DFT results

Calculations on Ga substituting for In in chalcopyrite CuInSe2 [I-42d] (1 in 8) with HSE06 yield a theoretical widest DOS gap near the Fermi level E$_{F}$ of 0.854 eV and a theoretical HOMO-LUMO gap of 0.854 eV. Experiment gives undoped CuInSe2 (chalcopyrite, I-42d) a band gap of 1.01 eV (300 K). With r²SCAN, we obtain for beta-silicon nitride a theoretical widest DOS gap near the Fermi level E$_{F}$ of 4.884 eV and a theoretical HOMO-LUMO gap of 4.884 eV. Experiment gives Si3N4 (amorphous) a band gap of 5.0 eV (stoichiometric). Calculations on Bi at the Si position ($\mathrm{Bi_{Si}}$) (4-fold site) in rhombohedral ordered Ge$_{1.5}$Si$_{1.5}$N$_{4}$ [R$\bar{3}$m] (on 1 of 6 sublattice sites) with mBJ yield a theoretical widest DOS gap near the Fermi level E$_{F}$ of 0.955 eV and a theoretical HOMO-LUMO gap of 0.000 eV. Calculations on tetragonal Hg$_{5}$In$_{2}$Te$_{8}$ [I$\bar{4}$m2] with mBJ yield a theoretical widest DOS gap near the Fermi level E$_{F}$ of 0.786 eV and a theoretical HOMO-LUMO gap of 0.786 eV. When Hg5In2Te8 (sphalerite superlattice) is measured, the band gap is 0.7 eV (298 K).